Computed values

Within transition-state theory with Eckart tunneling on PW6B95-D3(BJ)//ωB97X-D3(BJ), the gas-phase protolysis Ir(EtCp)(CO)2 + HI → IrI(CO)2 + EtCpH (EtCpH: 1-ethylcyclopentadiene) (remark: the same calculation in ωB97M-V missed its lab check on rates) is found to have a log10 of the rate constant in cm³ molecule⁻¹ s⁻¹ (100 °C, high-pressure limit) of -26.5, a log10 of the rate constant in cm³ molecule⁻¹ s⁻¹ (200 °C, high-pressure limit) of -23.9, a log10 of the rate constant in cm³ molecule⁻¹ s⁻¹ (300 °C, high-pressure limit) of -22.1 and a log10 of the rate constant in cm³ molecule⁻¹ s⁻¹ (400 °C, high-pressure limit) of -20.9.

An O atom (neighbours Zn at 1.90 Å (which has 4 O), Zn at 1.92 Å (5 O), Zn at 1.96 Å (4 O); 2.74 Å from the defect) at an O vacancy holding two H (charge 0; as two H on metals; the missing O was bonded to 1 Ga and 3 Zn; nearest metals Ga at 1.6 Å, Zn at 2.1 Å, Zn at 2.2 Å, Zn at 3.0 Å and Zn at 3.5 Å) in amorphous Ga-Zn oxide (Ga:Zn = 1:5) was studied in LAK ΔSCF on r2SCAN geometries (remark: not checked against measurements; a learned potential made the glass; includes a lasting rearrangement of the glass), where its core-level O 1s binding-energy shift (relative to its element's mean in the defect-free film) equals -0.95 eV.

A Ga atom (with a share of the trapped electrons; neighbours O at 1.86, 1.89 and 1.90 Å; nearest metal Ga at 2.35 Å; 1.77 Å from the defect) at an O vacancy holding one H (charge -1; as H on metal; the missing O was bonded to 3 Ga; nearest metals Ga at 1.8 Å, Ga at 1.8 Å, Ga at 1.9 Å, Zn at 3.6 Å and Ga at 3.6 Å) in amorphous Ga-Zn mixed oxide with a molar Ga-to-Zn ratio of 5:1 was studied in r2SCAN ΔSCF (remark: not checked against measurements; a learned potential made the glass; metals trap two of the electrons; without the cell's charged background, about 0.2 eV higher per unit of positive charge), where its core-level Ga 2p binding-energy shift (relative to its element's mean in the defect-free film) equals -0.90 eV.

Within r2SCAN+rVV10, the band of the umbrella of CH3 bonded to N (mixed with the antisymmetric deformation of CH3 bonded to N; 7 modes per cell) at the reacting site after the step Hf(NMe2)4 → Hf(NMe2)3* + NMe2* on bare GaN(10-10) (1.0 nm² cell) (remark: the product may have lower forms) is found to have a harmonic wavenumber (intensity-weighted mean) of 1426 cm-1 and a harmonic wavenumber with D in place of H of 1063 cm-1.

Vanadium (V, which isn't a vacancy) on Al's site in α-Al2O3 (space group R-3c) (charge -1, spin 3/2, about C3 symmetry, nucleus: Al with 6 O at 1.84 to 2.01 Å, 2.78 Å from the atom with the most spin, mean of 3 alike) was studied in PBEsol on HSE06 geometries, where its quadrupole coupling eQVzz/h of ²⁷Al equals 1.58 MHz and its net spin on the atom (in its Voronoi cell) equals 0.008 electrons.

Within r2SCAN+rVV10, a surface Si atom (bonded to 4 O, and to N of the adsorbate; 1.4 Å below the adsorbate-free surface's top heavy atom) beside intact adsorbed SiH2(NHtBu)2 on dehydrated amorphous SiO<sub>2</sub> with strained, exposed Si sites and 1.4 free OH/nm² (at a coverage of 0.69/nm²) (remark: one small patch, and a learned potential made the glass; the surface is metastable, as it has a lower form) is found to have a shortest bond length Si-O of 1.69 Å, a longest bond length Si-O of 1.77 Å and a bond length Si-N (to the adsorbate) of 1.94 Å.

An N atom (in C6H19HfN3; bonded to 2 C and Hf, and to Hf of the surface) of reacted Hf(NMe2)4 (split into C6H19HfN3 (with H from the slab, on Hf and O) and C2H7N (with H from the slab, with no bond to the surface)) on HfO<sub>2</sub>(-111) (monoclinic, hydroxylated, 2.3 terminal OH + 2.3 bridging OH + 2.3 H<sub>2</sub>O per nm²) (at a coverage of 0.76/nm²) was studied in r2SCAN+rVV10 (remark: other products may be lower), where its shortest bond length N-C equals 1.46 Å, its longest bond length N-C equals 1.47 Å, its bond length N-Hf equals 2.21 Å, its bond length N-Hf (to the surface) equals 2.38 Å and its height above the adsorbate-free surface's top heavy atom equals 0.4 Å.

Within r2SCAN+rVV10, the ligand transfer F* + HCOOH → HCOO* + HF, which hands HCOO to a top Zr atom (originally bonded to 6 F) on β-phase ZrF<sub>4</sub>(100) (lateral cell area of 1.54 nm²) (remark: this method missed its lab check on barriers; the product has a lower form; the saddle may be that of another motion) is found to have an overall barrier (largest rise from any state to a later one, desorption included) of 2.14 eV.

Within PBEsol, Pbca-Hf<sub>0.5</sub>Zr<sub>0.5</sub>O<sub>2</sub> (antipolar orthorhombic polymorph) (epitaxially strained to the (011) plane of the polar phase at -3% biaxial strain, in its own lowest-energy orientation, single Hf<sub>16</sub>Zr<sub>16</sub>O<sub>64</sub> SQS) (remark: not checked against measurements) is found to have an energy relative to the polar Pca21 film of -16.4 meV per formula unit.

Within PBEsol on HSE06 geometries, substitutional Mg on the Ga site adjacent to interstitial H in zincblende gallium monophosphide (charge -1, spin 1/2, about Cs symmetry, nucleus: Ga with 4 P at 2.34 to 2.37 Å and 1 H at 2.61 Å, 3.88 Å from the atom with the most spin, mean of 2 alike) (remark: this charge is never the stable one) is found to have a net spin on the atom (in its Voronoi cell) of 0.012 electrons.

Within HSE06, substitutional Cu on the Zn site adjacent to substitutional Sn on the Zn site in B4 zinc monoxide (charge +2, spin 1/2, about C1 symmetry, nucleus: Cu with 4 O at 1.89 to 2.30 Å, part of the defect and with the most spin) (remark: not checked against measurements) is found to have a quadrupole coupling eQVzz/h of ⁶³Cu of 100 MHz and a field-gradient asymmetry η of 0.23.

The reaction N2H4(g) + C2H5* → N2H3* + C2H6(g) (exchange with a surface group; the molecule's H atom bonds to the surface group's C atom, and the rest of the molecule stays on the surface) at a surface Al atom on otherwise H-covered AlN(0001) (H on three top atoms in four, a neighbouring Al bears H, 1.00 nm² cell) was studied in r2SCAN+rVV10 (remark: its k-points omit Γ, so the gap may be too wide; the surface rearranged as it relaxed), where its highest occupied level of the slab (before the step, relative to vacuum) equals -7.32 eV, its lowest unoccupied level of the slab (before the step, relative to vacuum) equals -3.37 eV and its highest occupied level of the slab (after the step, with any gaseous product gone, relative to vacuum) equals -6.50 eV.

The etch step (*N)SiF3 + COF2(g) → *N(COF) + SiF4(g) (COF2 breaking the last Si-N back bond; once the site has reacted with 2 HF) on β-Si3N4(0001) with 6.0 F and 6.0 NH per nm² (1.50 nm² cell) was studied in HSE06-D3(BJ)//r2SCAN+rVV10 (remark: not checked against measurements; a better way to the gas may need less), where its desorption energy of the gaseous product equals 0.31 eV.

Within HSE06, an O atom (bonded to 3 Al at 1.76 to 1.83 Å; 2.9 Å from the defect's centre; 3.3 Å into the amorphous Al2O3 from the interface) at an O vacancy with added H (charge +3; 1.6 Å into the amorphous Al2O3 from the interface) in a stack of amorphous-Al<sub>2</sub>O<sub>3</sub>/β-Ga<sub>2</sub>O<sub>3</sub>(-201) stack (remark: one small model of the interface; the glass has partly ordered; includes a wider rearrangement of the stack; atoms move off their sites; the passivant doesn't stay bonded at the defect) is found to have an intrinsic-atomic-orbital (IAO) charge of O (ground state) of -0.90 e.

An N atom (in C12H30N4W; bonded to C and W, and to Ta of the surface; one of 2 alike) of reacted W(NtBu)2(NMe2)2 (split into C10H24N3W (on N and Ta) and C2H6N (on Ta)) on TaN(100) (cubic, clean, distorted) (at a coverage of 0.65/nm²) was studied in PBEsol ΔSCF on r2SCAN+rVV10 geometries (remark: not checked against measurements; the thin slab distorts; the surface is metastable, as it has a lower form; the slab is probably too thin, so it may be 0.4 eV off; other products may be lower), where its core-level N 1s binding-energy shift (relative to N bonded to C and W in gaseous W(NtBu)2(NMe2)2, after adding the adsorbate-free surface's work function) equals -0.95 eV.

an O vacancy with added N near the interface of amorphous Al2O3 on amorphous InGa3Zn2O8 (5.2 Å into the amorphous Al2O3 from interface 1) was studied in HISS (remark: one site in one model; includes a wider rearrangement of the stack; the same calculation in HSE06 missed its lab check), where its transition level above valence band of amorphous InGa3Zn2O8 (+3/+1) equals 2.42 eV and its transition level above valence band of amorphous InGa3Zn2O8 (+2/0) equals 2.31 eV.